{"compound": "Mg2Ga9Al", "space_group": "P4/mmm", "system": "neutral Mg vacancy, 24-atom cell", "method": "DFT (r2SCAN)", "average outward displacement of the defect's nearest neighbors [Å]": -0.088, "greatest distance moved by any host atom [Å]": 0.175}
{"compound": "Al2Ga2InN5", "space_group": "Imm2, No. 44", "system": "V_Ga[0], supercell size: 30 atoms", "method": "hybrid DFT (HSE06)", "average outward displacement of the defect's nearest neighbors [Å]": 0.206, "greatest distance moved by any host atom [Å]": 0.249}
{"compound": "Al2GaIn3P6", "space_group": "Pm, No. 6", "system": "Al_P[0] (site 3 of 6), supercell size: 24 atoms", "method": "DFT (r2SCAN)", "average outward displacement of the defect's nearest neighbors [Å]": 0.129, "greatest distance moved by any host atom [Å]": 0.224}
{"compound": "In6N5As", "space_group": "Cm, No. 8", "system": "V_In[0] (site 3 of 4), supercell size: 36 atoms", "method": "DFT (r2SCAN)", "remark": "doubtful: a label or description may not fit the structure that was computed", "average outward displacement of the defect's nearest neighbors [Å]": 0.011}
{"compound": "ZnPd2Pt5", "space_group": "C2/m, No. 12", "system": "V_Zn[0], supercell size: 32 atoms", "method": "DFT (r2SCAN)", "average outward displacement of the defect's nearest neighbors [Å]": -0.036, "greatest distance moved by any host atom [Å]": 0.047}
{"compound": "Ti2Ga2O7", "space_group": "P2_1/c, No. 14", "system": "V_Ti[0], supercell size: 44 atoms", "method": "DFT (PBEsol)", "average outward displacement of the defect's nearest neighbors [Å]": -0.188, "greatest distance moved by any host atom [Å]": 0.948}
{"compound": "PdPt4Ru", "space_group": "P4/mmm, No. 123", "system": "V_Pd[0], supercell size: 54 atoms", "method": "DFT (r2SCAN)", "average outward displacement of the defect's nearest neighbors [Å]": -0.051, "greatest distance moved by any host atom [Å]": 0.074}
{"compound": "SnGa3Pt4Ba2", "space_group": "P-4m2, No. 115", "system": "Sn_Pt[0] (site 2 of 3), supercell size: 30 atoms", "method": "DFT (r2SCAN)", "average outward displacement of the defect's nearest neighbors [Å]": 0.158, "greatest distance moved by any host atom [Å]": 0.171}